With HSE06, we obtain for Ba₂Y₂Li₃Ag [I4mm] a volume of 31.7 Å³ per atom.
With MS0, we obtain for Li₄Sr₃SnSiN₆ [Cm] a formation energy of -0.73 eV per atom.
With r2SCAN+D3(BJ), we obtain for ZnGaAlO₄ [I-4] a volume of 12.2 Å³ per atom.
Calculations on MgAg₂GeS₄ [I-42m] with PBEsol yield a formation energy of -0.54 eV per atom.